## hexagonal MoBaS3 (P6_3/mmc), (11-20)-plane biaxial strain: +0.8%
PBEsol results
unit cell dimension a: 6.671 Å
c-axis lattice parameter: 5.802 Å
mass per unit volume: 4.927 g/cm3
avg. NN distance rNN: 2.602 Å
shortest S–X distance (X in the first shell): 2.426 Å
maximum first-shell bond length around sulfur: 2.430 Å

## rubidium-intercalated graphite (RbC8)
r2SCAN results
unit cell dimension a: 4.956 Å
b: 8.584 Å
c-axis lattice parameter: 22.56 Å
mass per unit volume: 2.513 g/cm3
avg. NN distance rNN: 1.621 Å
shortest Rb–X distance (X in the first shell): 3.162 Å
observed: a = 4.94, c = 22.73 Å (KC8 type, on the paper's own axes)

## monoclinic Pt3TeSSe4 (Cm), at 1 GPa
r2SCAN+D3(BJ) results
unit cell dimension a: 12.09 Å
b: 3.751 Å
c-axis lattice parameter: 8.312 Å
mass per unit volume: 9.408 g/cm3
avg. NN distance rNN: 2.490 Å
shortest Se–X distance (X in the first shell): 2.506 Å

## Bi3V3N8 (Pm), +1.2% uniaxial strain along [100]
PBE results
unit cell dimension a: 8.127 Å
b: 3.322 Å
c-axis lattice parameter: 9.196 Å
mass per unit volume: 6.004 g/cm3
avg. NN distance rNN: 1.919 Å
shortest Bi–X distance (X in the first shell): 2.197 Å